DFT-HSE06 run on ZnAg3 in Pm-3m finished: density of states N(E) averaged over approximately E_F ± 0.2 eV = 0.224 states/eV per atom, average v_F = 15.08 10⁵ m/s
DFT (LDA) run on Nb1 S1 Se5 Sn2 in P3m1, no. 156, under 1.5 GPa finished: density of states N(E) averaged over approximately E_F ± 0.2 eV = 0.282 states/eV per atom
LDA+U run on CuSnO3 in R-3 finished: density of states N(E) averaged over approximately E_F ± 0.2 eV = 0.536 states/eV per atom, DOS spin polarization near E_F = -100 %, largest local magnetic moment (spin contribution) = 0.596 μ_B
DFT-PBEsol run on MnAlB in Cmmm finished: density of states N(E) averaged over approximately E_F ± 0.2 eV = 0.496 states/eV per atom, Voigt–Reuss–Hill shear modulus = 65.90 GPa, Hill-averaged Young's modulus = 175.9 GPa, Poisson's ratio ν_H in the Hill approximation = 0.335, longitudinal wave speed c_L in a polycrystal = 7.467 km/s, transverse elastic wave velocity in the polycrystal = 3.724 km/s
DFT (LDA) run on vanadium ditelluride in P6_3mc, no. 186, under 1 GPa finished: density of states N(E) averaged over approximately E_F ± 0.2 eV = 0.933 states/eV per atom
DFT-PBEsol run on Pd7 Tl1 in Fm-3m, no. 225, in the Pd7Al lattice finished: density of states N(E) averaged over approximately E_F ± 0.2 eV = 1.305 states/eV per atom
vdW-DF-C09 run on Ga2 Mg2 Sn3 in P-1, no. 2 finished: density of states N(E) averaged over approximately E_F ± 0.2 eV = 0.409 states/eV per atom
DFT-r2SCAN run on Pd3 Pt3 V2 in Pmmm, no. 47, in the Nb2Pd3Pt3 lattice finished: density of states N(E) averaged over approximately E_F ± 0.2 eV = 0.844 states/eV per atom, DOS spin polarization near E_F = 45.53 %, largest local magnetic moment (spin contribution) = 1.588 μ_B
DFT-PBEsol run on Al4 Co1 Cu1 Ta2 in R-3m, no. 166 finished: density of states N(E) averaged over approximately E_F ± 0.2 eV = 0.721 states/eV per atom
DFT-r2SCAN run on HfRh2Cu in P4/mmm finished: density of states N(E) averaged over approximately E_F ± 0.2 eV = 0.831 states/eV per atom, average v_F = 3.069 10⁵ m/s, Voigt–Reuss–Hill shear modulus = 90.24 GPa, Hill-averaged Young's modulus = 236.9 GPa, single-crystal elastic constant C11 = 298.5 GPa, single-crystal elastic constant C12 = 145.7 GPa
WC run on V5Pd in C2/m, -2.25% biaxial strain in the (001) plane finished: density of states N(E) averaged over approximately E_F ± 0.2 eV = 0.897 states/eV per atom
DFT-PBEsol run on Ge1 N1 Nd3 in Pm-3m, no. 221 finished: density of states N(E) averaged over approximately E_F ± 0.2 eV = 5.025 states/eV per atom, DOS spin polarization near E_F = 96.56 %, largest local magnetic moment (spin contribution) = 3.178 μ_B